Calculated properties

## VBa3O5 (P4/ncc)
r2SCAN+U results
mean Bader charge (Ba): 1.55 e
mean Bader charge (V): 2.02 e
mean Bader charge (O): -1.33 e

## ThCs2Br6 (P-3m1)
r2SCAN+rVV10 results
distance to the next valence band: 0.01 eV

## PdCuAg2Cl6 (P1)
r2SCAN+U+rVV10 results
electrons per atom (filled shells, Cl 3p): 5.5
band centre from the valence band top (filled shells, Cl 3p): -3.15 eV

## TeSe5 (C2)
HSE06 hybrid DFT results
calculated band gap: 1.37 eV